{"compound": "Sr3Mg2Pd4", "space_group": "C2/m", "method": "DFT (r2SCAN)", "nearest neighbours (Mg–Pd) [Å]": 2.61, "nearest neighbours (Sr–Pd) [Å]": 3.09}
{"compound": "MnPd3Pt12", "space_group": "P4/mmm", "method": "DFT (r2SCAN)", "nearest neighbours (Mn–Pt) [Å]": 2.75, "nearest neighbours (Pt–Pt) [Å]": 2.75, "nearest neighbours (Pd–Pt) [Å]": 2.77}